Simulation summary

formula & symmetry & case & theory & remark & specific surface energy [J/m^2] \\
\hline
CrSi2-type WAl2 & - & (10-10) surface plane & r2SCAN & - & 1.64 \\
Cu2SiTe3 & Cc, No. 9 & (110) surface plane & r2SCAN & - & 0.35 \\
Mg2HfSn2Se8 (magnesium hafnium tin selenide) & C2/m, No. 12 & (10-1) surface plane & r2SCAN+rVV10 & - & 0.49 \\
B3S3Cl3 & P6_3/m, No. 176 & (11-21) surface plane & r2SCAN+rVV10 & - & 0.10 \\
ScHf9N12 (scandium hafnium nitride) & P2/m, No. 10 & (001) surface plane & r2SCAN & - & 1.57 \\
AgCu2VO4 (silver copper vanadium oxide) & C2/c, No. 15 & (11-2) surface plane & r2SCAN & perhaps lowered by a distortion & 0.41 \\
LiNi2Ge2 & P-3m1 & (02-21) surface, no spin & r2SCAN & - & 1.12 \\
Nb3W2Si3C & P6_3/mcm, No. 193 & (11-20) surface plane & r2SCAN & - & 2.30 \\
Nb7S12F & P31m, No. 157 & (0001) surface plane & r2SCAN+rVV10 & - & 0.05 \\
NaCoMnO4 & Pmmn & (010) surface, another cut & r2SCAN & may be polar & 1.39 \\
FeCo2B (iron cobalt boride) & Pnma, No. 62 & (111) surface plane & r2SCAN & - & 2.69 \\
Ni2Ga2Ge (nickel gallium germanide) & P-3m1, No. 164 & (01-11) surface plane, no spin & r2SCAN & - & 1.04 \\
SrAg2SiS4 & I222, No. 23 & (010) surface plane & r2SCAN+rVV10 & - & 0.50 \\
CaLaN3 (calcium lanthanum nitride) & I4_1md, No. 109 & (100) surface plane & r2SCAN & - & 0.59 \\
Ti2Ga2N (titanium gallium nitride) & P-3m1, No. 164 & (0001) surface plane & r2SCAN+rVV10 & - & 1.24 \\
ZnAl2SiN4 & I-42m & (102) surface & r2SCAN & - & 2.47 \\